rhombohedral CuSiAsS [R3m], electrons | r2SCAN + SOC (remark: The undoped crystal's own electrons and holes change the coefficient by 10 μV/K or more up to 10¹⁹ per cm³ at 600 K and up to 10¹⁹ at 900 K, and the second set's often at heavier doping and lower temperature too. Those values hang on the gap, and on giving electrons and holes the same relaxation time. r2SCAN usually makes a gap too narrow. HSE06 gives these bands a gap of 0.99 eV) | Seebeck coefficient (1e+18 cm⁻³ doping, 600 K): -270 uV/K | Seebeck coefficient (1e+19 cm⁻³ doping, 600 K): -364 uV/K | Seebeck coefficient (1e+20 cm⁻³ doping, 600 K): -202 uV/K | Seebeck coefficient (1e+21 cm⁻³ doping, 600 K): -86 uV/K
CaCrO4 [I41/a], at 300 K | r2SCAN | phonon frequency below which 50% of the heat is carried: 93 1/cm | phonon frequency below which 90% of the heat is carried: 235 1/cm
Ba2YGaTe5 [Cmc21], holes | r2SCAN + SOC (remark: The undoped crystal's own electrons and holes change the coefficient by 10 μV/K or more up to 10¹⁸ per cm³ at 600 K and up to 10¹⁹ at 900 K, and the second set's often at heavier doping and lower temperature too. Those values, of which some even have their sign reversed, hang on the gap, and on giving electrons and holes the same relaxation time. r2SCAN usually makes a gap too narrow. HSE06 gives these bands a gap of 0.82 eV) | maximum power factor divided by relaxation time at 300 K: 4.1 ×10¹⁰ W/(m K² s) | maximum power factor divided by relaxation time at 600 K: 11 ×10¹⁰ W/(m K² s) | maximum power factor divided by relaxation time at 900 K: 16 ×10¹⁰ W/(m K² s)
triclinic NaPr(SeO₄)₂ [P1̄] | r2SCAN | rms displacement u_rms of Na along [100] at T = 298 K: 0.147 Å | root-mean-square displacement of sodium atoms along b at 298 K: 0.135 Å | rms vibrational amplitude of sodium in the c direction at 298 K: 0.204 Å | rms displacement u_rms of Pr along [100] at T = 298 K: 0.076 Å | root-mean-square displacement of praseodymium atoms along b at 298 K: 0.082 Å | rms vibrational amplitude of praseodymium in the c direction at 298 K: 0.089 Å
orthorhombic CaGa₂O₄ [Ama2], electrons | HSE06 + SOC | Seebeck coefficient (1e+18 cm⁻³ doping, 300 K): -370 uV/K | Seebeck coefficient (1e+19 cm⁻³ doping, 300 K): -183 uV/K | Seebeck coefficient (1e+20 cm⁻³ doping, 300 K): -54 uV/K
orthorhombic AgAlTeSe [I2₁2₁2₁], electrons | r2SCAN + SOC | Seebeck coefficient (1e+18 cm⁻³ doping, 900 K): -417 uV/K | Seebeck coefficient (1e+19 cm⁻³ doping, 900 K): -227 uV/K | Seebeck coefficient (1e+20 cm⁻³ doping, 900 K): -87 uV/K
fergusonite ErTaO₄ [C2/c] | r2SCAN | mean on-site force constant Φ_ii of Er: 226 N/m | mean on-site force constant Φ_ii of Ta: 623 N/m | mean on-site force constant Φ_ii of O: 240 N/m
weberite-type Na₂ZnAlF₇, holes | r2SCAN + SOC | Seebeck coefficient (1e+18 cm⁻³ doping, 900 K): 772 uV/K | Seebeck coefficient (1e+19 cm⁻³ doping, 900 K): 574 uV/K | Seebeck coefficient (1e+20 cm⁻³ doping, 900 K): 375 uV/K | Seebeck coefficient (1e+21 cm⁻³ doping, 900 K): 175 uV/K